Calculated properties

[transition-state theory on r2SCAN+rVV10] a-InGaZnO4 (6.9 OH/nm²), reaction O-H* + Ru(EtCp)2 → O-Ru(EtCp)* + EtCpH (Ru(EtCp)2 = bis(ethylcyclopentadienyl)ruthenium) at a full inhibitor layer of (dimethylamino)trimethylsilane (bound by SiMe3(NMe2) + H* → SiC3H9* + C2H7N; 3.4 per nm²), at a gas pressure of 10 Pa, in a 1.16 nm² simulation cell (remark: not checked against measurements; from a constrained structure, not a true saddle; one patch of a glass that a learned potential made; the slab has a lower form; with estimated vibrations): log10 of the reactive uptake coefficient at 250 °C = -48.9
[transition-state theory with Eckart tunneling on ωB97M-V//ωB97X-D3(BJ)] gas-phase reaction Ni(CH2CHCH2)2 + HCl → Ni(CH2CHCH2)Cl + CH3CHCH2 (remark: this method missed its lab check on rates): base-10 logarithm of the high-pressure-limit probability of reaction per collision at 100 °C = -9.4, base-10 logarithm of the high-pressure-limit probability of reaction per collision at 200 °C = -8.3, base-10 logarithm of the high-pressure-limit probability of reaction per collision at 300 °C = -7.4, base-10 logarithm of the high-pressure-limit probability of reaction per collision at 400 °C = -6.9
[transition-state theory on HSE06-D3(BJ)//r2SCAN+rVV10] a-Al2O3 (7.2 OH/nm²), reaction [C3H4F3S]* + MoCl5 → Cl* + [C3H4F3S]MoCl4 at a full inhibitor layer of CF3C2H4SH (bound by CF3C2H4SH + OH* → C3H4SF3* + H2O; 2.7 per nm²), at a gas pressure of 10 Pa, in a 1.11 nm² simulation cell (remark: not checked against measurements; no saddle was found; one patch of a glass that a learned potential made; the products lie above the transition state; the slab has a lower form; with estimated vibrations): log10 of the reactive uptake coefficient at 400 °C = 0.0
[transition-state theory on rev-vdW-DF2//r2SCAN+rVV10] bare W(110), reaction Hf(NO3)4 → HfN4O12* (with its ring open) at a full inhibitor layer of bis(dimethylamino)dimethylsilane (bound by SiMe2(NMe2)2 → SiC4H12N* + C2H6N*; 1.3 per nm²), 1.48 nm² cell, gas at 10 Pa (remark: not checked against measurements; with estimated vibrations): log10 of the reactive uptake coefficient at 250 °C = 0.0
[transition-state theory with Eckart tunneling on ωB97M-V//ωB97X-D3(BJ)] the gas-phase ligand exchange Ti(CH3)Cl3 + Si2H6 → TiH(CH3)Cl2 + SiH3SiH2Cl (remark: not checked against measurements): base-10 logarithm of the high-pressure-limit probability of reaction per collision at 100 °C = -21.4, base-10 logarithm of the high-pressure-limit probability of reaction per collision at 200 °C = -18.0, base-10 logarithm of the high-pressure-limit probability of reaction per collision at 300 °C = -15.8, base-10 logarithm of the high-pressure-limit probability of reaction per collision at 400 °C = -14.2
[transition-state theory on optB88-vdW//r2SCAN+rVV10] silicon (100) surface, 2×1 dimer reconstruction, with one hydrogen atom on each dimer atom, reaction Mo(PhEt)2 → Mo(PhEt)* + PhEt (with further changes of bonds; Mo(PhEt)2 = bis(ethylbenzene)molybdenum), at a gas pressure of 10 Pa, in a 1.18 nm² simulation cell (remark: r2SCAN+rVV10 missed its lab check on sticking probabilities; a lower path may exist; a structure isn't fully relaxed; from a constrained structure, not a true saddle; with estimated vibrations): log10 of the reactive uptake coefficient at 250 °C = -14.6
[transition-state theory on rev-vdW-DF2//r2SCAN+rVV10] bare TiN(100), reaction [C2H5O]* + MoCl5 → Cl* + [C2H5O]MoCl4 at a full inhibitor layer of ethanol (bound by EtOH → C2H5O* + ½ H2; 6.7 per nm²), 1.78 nm² cell, gas at 10 Pa (remark: not checked against measurements; each molecule is taken to wait as the bound ion; from a constrained structure, not a true saddle; with estimated vibrations): log10 of the reactive uptake coefficient at 400 °C = -14.5
[transition-state theory with Eckart tunneling on ωB97M-V//ωB97X-D3(BJ)] gas-phase silylation Ru(CH3)Cp(CO)2 + SiH4 → Ru(SiH3)Cp(CO)2 + CH4 (remark: not checked against measurements; part of the path wasn't followed, so the barrier may be higher): base-10 logarithm of the high-pressure-limit probability of reaction per collision at 100 °C = -25.9, base-10 logarithm of the high-pressure-limit probability of reaction per collision at 200 °C = -21.2, base-10 logarithm of the high-pressure-limit probability of reaction per collision at 300 °C = -18.1, base-10 logarithm of the high-pressure-limit probability of reaction per collision at 400 °C = -15.9
[transition-state theory with Eckart tunneling on ωB97M-V//ωB97X-D3(BJ)] gas-phase reaction RhCl3 + HCOOH → Rh(HCOO)Cl2 + HCl (remark: this method missed its lab check on rates; a ground state's spin is unsure; needs a change of spin, so may be far slower; overstated, as the saddle lies below the reactants): log10 per-collision reaction probability (singlet PES, HPL, 100 °C) = -2.7, log10 per-collision reaction probability (singlet PES, HPL, 200 °C) = -3.3, log10 per-collision reaction probability (singlet PES, HPL, 300 °C) = -3.6, log10 per-collision reaction probability (singlet PES, HPL, 400 °C) = -3.8
[transition-state theory with Eckart tunneling on ωB97M-V//ωB97X-D3(BJ)] the gas-phase abstraction Ir(EtCp)(chd) + OH → Ir(cyclo[C(CHCH3)CHCHCHCH])(chd) + H2O, chd: 1,3-cyclohexadiene (remark: not checked against measurements; overstated, as the saddle lies below the reactants): base-10 logarithm of the high-pressure-limit probability of reaction per collision at 100 °C = -2.6, base-10 logarithm of the high-pressure-limit probability of reaction per collision at 200 °C = -3.0, base-10 logarithm of the high-pressure-limit probability of reaction per collision at 300 °C = -3.2, base-10 logarithm of the high-pressure-limit probability of reaction per collision at 400 °C = -3.3
[transition-state theory on optB88-vdW//r2SCAN+rVV10] bare molybdenum(110), reaction MoCl5 → MoCl4* + Cl*, at a gas pressure of 10 Pa, in a 1.12 nm² simulation cell (remark: r2SCAN+rVV10 missed its lab check on sticking probabilities; a lower, reacted state exists; an upper limit; no saddle was found): log10 of the reactive uptake coefficient at 250 °C = 0.0
[transition-state theory with Eckart tunneling on ωB97M-V//ωB97X-D3(BJ)] the gas-phase oxidative addition Co(CH2CHCH2)(CO)2 + HCl → CoH(CH2CHCH2)Cl(CO)2 (remark: this method missed its lab check on rates; may be far slower at low pressure): base-10 logarithm of the high-pressure-limit probability of reaction per collision at 100 °C = -9.1, base-10 logarithm of the high-pressure-limit probability of reaction per collision at 200 °C = -8.1, base-10 logarithm of the high-pressure-limit probability of reaction per collision at 300 °C = -7.4, base-10 logarithm of the high-pressure-limit probability of reaction per collision at 400 °C = -6.8
[transition-state theory with Eckart tunneling on ωB97M-V//ωB97X-D3(BJ)] the gas-phase silylation TiCl4 + Si2H6 → Ti(SiH3)Cl3 + SiH3Cl (remark: not checked against measurements): base-10 logarithm of the high-pressure-limit probability of reaction per collision at 100 °C = -28.5, base-10 logarithm of the high-pressure-limit probability of reaction per collision at 200 °C = -23.5, base-10 logarithm of the high-pressure-limit probability of reaction per collision at 300 °C = -20.2, base-10 logarithm of the high-pressure-limit probability of reaction per collision at 400 °C = -17.8
[transition-state theory on optB88-vdW//r2SCAN+rVV10] dried amorphous SiO2, with strained, exposed Si and 1.4 free OH per nm², reaction Hf(NEtMe)4 → Hf(NEtMe)3* + NEtMe* (with further changes of bonds, opening one of the surface's Si-O bonds; Hf(NEtMe)4 = tetrakis(ethylmethylamido)hafnium), 1.45 nm² cell, gas at 10 Pa (remark: r2SCAN+rVV10 missed its lab check on sticking probabilities; a higher saddle may lie on the way; an upper limit; no saddle was found; one patch of a glass that a learned potential made; the slab has a lower form): log10 of the reactive uptake coefficient at 250 °C = 0.0
[transition-state theory on rev-vdW-DF2//r2SCAN+rVV10] native oxide of molybdenum, modeled as amorphous MoO3 with 4.1 OH per nm², reaction OH* + Hacac → acac* + H2O (Hacac = acetylacetone (enol)), at a gas pressure of 10 Pa, in a 1.46 nm² simulation cell (remark: this method missed its lab check on sticking probabilities; one patch of a glass that a learned potential made): log10 of the reactive uptake coefficient at 250 °C = -2.1
[transition-state theory on HSE06-D3(BJ)//r2SCAN+rVV10] amorphous Ta2O5 with 4.7 OH per nm², reaction O-[C3H9Si]* + Ru(EtCp)2 → O-Ru(EtCp)* + [C3H9Si]EtCp (Ru(EtCp)2 = bis(ethylcyclopentadienyl)ruthenium) at a full inhibitor layer of (dimethylamino)trimethylsilane (bound by SiMe3(NMe2) + H* → SiC3H9* + C2H7N; 3.9 per nm²), 1.27 nm² cell, gas at 10 Pa (remark: not checked against measurements; from a constrained structure, not a true saddle; one patch of a glass that a learned potential made; the slab has a lower form; with estimated vibrations): log10 of the reactive uptake coefficient at 250 °C = -63.5
[transition-state theory with Eckart tunneling on ωB97M-V//ωB97X-D3(BJ)] gas-phase reaction Si(CH3)3(OCH3) + cyclo[OSiH2OSiH2OSiH2] → Si(CH3)3(OSiH2OSiH2OSiH2OCH3), second reactant: a molecular model of a siloxane ring of three Si; surface modeled: silica (remark: not checked against measurements): base-10 logarithm of the high-pressure-limit probability of reaction per collision at 100 °C = -20.2, base-10 logarithm of the high-pressure-limit probability of reaction per collision at 200 °C = -17.4, base-10 logarithm of the high-pressure-limit probability of reaction per collision at 300 °C = -15.6, base-10 logarithm of the high-pressure-limit probability of reaction per collision at 400 °C = -14.2
[transition-state theory on r2SCAN+rVV10] a-Si3N4 surface bearing 4.3 NH2 groups and 4.3 NH groups per nm², reaction N-H* + BCl3 → N-BCl2* + HCl, at a gas pressure of 10 Pa, in a 1.16 nm² simulation cell (remark: this method missed its lab check on sticking probabilities; its edge-sharing tetrahedra may be unusually reactive; one patch of a glass that a learned potential made; the slab has a lower form): log10 of the reactive uptake coefficient at 250 °C = 0.0
[transition-state theory on r2SCAN+rVV10] bare Ru(0001), reaction HfI4 → HfI3* + I* at a full inhibitor layer of trimethoxy(propyl)silane (bound by Si(nPr)(OMe)3 → SiC6H15O3* + ½ H2; 1.9 per nm²), 1.57 nm² cell, gas at 10 Pa (remark: not checked against measurements; from a constrained structure, not a true saddle; the inhibitors move aside, over an unknown barrier; the top may be a constrained point on the way into the layer; with estimated vibrations): log10 of the reactive uptake coefficient at 250 °C = 0.0
[transition-state theory on r2SCAN+rVV10] wurtzite CoO(0001) with 5.7 bridging OH per nm² (a model of native cobalt oxide), reaction OH* + AcOH → OAc* + H2O (AcOH = acetic acid), at a gas pressure of 10 Pa, in a 1.40 nm² simulation cell (remark: this method missed its lab check on sticking probabilities; an upper limit; no saddle was found; with estimated vibrations): log10 of the reactive uptake coefficient at 250 °C = 0.0
[transition-state theory with Eckart tunneling on ωB97M-V//ωB97X-D3(BJ)] the gas-phase reaction Hf(MeCp)2(CH3)2 + SiH3NHSiH3 → Hf(N(SiH3)2)(MeCp)(CH3)2 + MeCpH, second reactant: a molecular model of an imide bridge; surface modeled: silicon nitride; MeCpH: 1-methylcyclopentadiene (remark: not checked against measurements): base-10 logarithm of the high-pressure-limit probability of reaction per collision at 100 °C = -25.0, base-10 logarithm of the high-pressure-limit probability of reaction per collision at 200 °C = -21.3, base-10 logarithm of the high-pressure-limit probability of reaction per collision at 300 °C = -18.8, base-10 logarithm of the high-pressure-limit probability of reaction per collision at 400 °C = -17.0
[transition-state theory with Eckart tunneling on ωB97M-V//ωB97X-D3(BJ)] the gas-phase ligand exchange ScBr3 + SiH2Cl2 → ScBr2Cl + SiH2BrCl (remark: not checked against measurements): base-10 logarithm of the high-pressure-limit probability of reaction per collision at 100 °C = -7.2, base-10 logarithm of the high-pressure-limit probability of reaction per collision at 200 °C = -6.8, base-10 logarithm of the high-pressure-limit probability of reaction per collision at 300 °C = -6.5, base-10 logarithm of the high-pressure-limit probability of reaction per collision at 400 °C = -6.3
[transition-state theory with Eckart tunneling on ωB97M-V//ωB97X-D3(BJ)] gas-phase ligand-exchange reaction HfCl4 + SiH(CH3)3 → HfHCl3 + SiCl(CH3)3 (remark: not checked against measurements): base-10 logarithm of the high-pressure-limit probability of reaction per collision at 100 °C = -18.3, base-10 logarithm of the high-pressure-limit probability of reaction per collision at 200 °C = -15.6, base-10 logarithm of the high-pressure-limit probability of reaction per collision at 300 °C = -13.8, base-10 logarithm of the high-pressure-limit probability of reaction per collision at 400 °C = -12.5
[transition-state theory with Eckart tunneling on ωB97M-V//ωB97X-D3(BJ) (ωB97X-V for some structures)] gas-phase ligand-exchange reaction RuOF4 + Al(CH3)3 → RuO(CH3)F3 + Al(CH3)2F (remark: not checked against measurements; overstated, as the saddle lies below the reactants): base-10 logarithm of the high-pressure-limit probability of reaction per collision at 100 °C = -2.2, base-10 logarithm of the high-pressure-limit probability of reaction per collision at 200 °C = -2.9, base-10 logarithm of the high-pressure-limit probability of reaction per collision at 300 °C = -3.3, base-10 logarithm of the high-pressure-limit probability of reaction per collision at 400 °C = -3.5
[transition-state theory on HSE06-D3(BJ)//r2SCAN+rVV10] Cu2O(100) with bridging OH at an areal density of 5.6/nm², standing in for copper's native oxide, reaction [C4H9O3P]H* + Ru(EtCp)2 → [C4H9O3P]Ru(EtCp)* + EtCpH (Ru(EtCp)2 = bis(ethylcyclopentadienyl)ruthenium) at a full inhibitor layer of butylphosphonic acid (bound by BuPO3H2 + OH* → PC4H10O3* + H2O; 5.6 per nm²), at a gas pressure of 10 Pa, in a 1.43 nm² simulation cell (remark: not checked against measurements; a surface atom is drawn up, over an unknown barrier; from a constrained structure, not a true saddle; with estimated vibrations): log10 of the reactive uptake coefficient at 250 °C = -82.5
[transition-state theory with Eckart tunneling on ωB97M-V//ωB97X-D3(BJ)] gas-phase reaction InCl3 + HI → InCl2I + HCl (remark: this method missed its lab check on rates; overstated, as the saddle lies below the reactants): base-10 logarithm of the high-pressure-limit probability of reaction per collision at 100 °C = -2.5, base-10 logarithm of the high-pressure-limit probability of reaction per collision at 200 °C = -2.8, base-10 logarithm of the high-pressure-limit probability of reaction per collision at 300 °C = -2.9, base-10 logarithm of the high-pressure-limit probability of reaction per collision at 400 °C = -3.0
[transition-state theory with Eckart tunneling on ωB97M-V//ωB97X-D3(BJ)] the gas-phase ligand exchange MoOF4 + SiH(CH3)3 → MoH(O)F3 + SiF(CH3)3 (remark: not checked against measurements; part of the path wasn't followed, so the barrier may be higher): base-10 logarithm of the high-pressure-limit probability of reaction per collision at 100 °C = -13.6, base-10 logarithm of the high-pressure-limit probability of reaction per collision at 200 °C = -11.9, base-10 logarithm of the high-pressure-limit probability of reaction per collision at 300 °C = -10.8, base-10 logarithm of the high-pressure-limit probability of reaction per collision at 400 °C = -10.0
[transition-state theory with Eckart tunneling on ωB97M-V//ωB97X-D3(BJ)] gas-phase reaction TaCl5 + H2O2 → Ta(OOH)Cl4 + HCl (remark: this method missed its lab check on rates): base-10 logarithm of the high-pressure-limit probability of reaction per collision at 100 °C = -6.7, base-10 logarithm of the high-pressure-limit probability of reaction per collision at 200 °C = -6.3, base-10 logarithm of the high-pressure-limit probability of reaction per collision at 300 °C = -6.0, base-10 logarithm of the high-pressure-limit probability of reaction per collision at 400 °C = -5.7
[transition-state theory with Eckart tunneling on ωB97M-V//ωB97X-D3(BJ)] addition reaction RuO4 + H2 → RuO2(OH)2 in the gas phase (remark: not checked against measurements; may be far slower at low pressure): base-10 logarithm of the high-pressure-limit probability of reaction per collision at 100 °C = -10.6, base-10 logarithm of the high-pressure-limit probability of reaction per collision at 200 °C = -9.0, base-10 logarithm of the high-pressure-limit probability of reaction per collision at 300 °C = -8.0, base-10 logarithm of the high-pressure-limit probability of reaction per collision at 400 °C = -7.2
[transition-state theory with Eckart tunneling on ωB97M-V//ωB97X-D3(BJ)] protonolysis reaction TiCl4 + (CH3)3CNH2 → Ti((CH3)3CNH)Cl3 + HCl in the gas phase (remark: this method missed its lab check on rates): base-10 logarithm of the high-pressure-limit probability of reaction per collision at 100 °C = -13.0, base-10 logarithm of the high-pressure-limit probability of reaction per collision at 200 °C = -11.4, base-10 logarithm of the high-pressure-limit probability of reaction per collision at 300 °C = -10.4, base-10 logarithm of the high-pressure-limit probability of reaction per collision at 400 °C = -9.6
[transition-state theory on optB88-vdW//r2SCAN+rVV10] monoclinic ZrO2(-111), hydroxylated (4.5 bridging OH per nm²), reaction O-H* + Hf(NMe2)4 → O-Hf(NMe2)3* + HNMe2 (Hf(NMe2)4 = tetrakis(dimethylamido)hafnium) at a full inhibitor layer of aniline (bound by aniline + OH* → C6H6N* + H2O; 2.3 per nm²), less one molecule per cell,, at a gas pressure of 10 Pa, in a 1.33 nm² simulation cell (remark: not checked against measurements; other bonds change too; with estimated vibrations): log10 of the reactive uptake coefficient at 250 °C = 0.0
[transition-state theory with Eckart tunneling on ωB97M-V//ωB97X-D3(BJ)] gas-phase ligand-exchange reaction Si(CH3)4 + Si2H6 → SiH(CH3)3 + CH3SiH2SiH3 (remark: not checked against measurements): base-10 logarithm of the high-pressure-limit probability of reaction per collision at 100 °C = -46.2, base-10 logarithm of the high-pressure-limit probability of reaction per collision at 200 °C = -37.6, base-10 logarithm of the high-pressure-limit probability of reaction per collision at 300 °C = -31.9, base-10 logarithm of the high-pressure-limit probability of reaction per collision at 400 °C = -27.9